| Formula | Symmetry | Theory | V/N [Å^3/atom] |
|---|---|---|---|
| K₂SnF₄ | I4/mmm | MACE-MPA-0 (machine-learned potential) | 22 |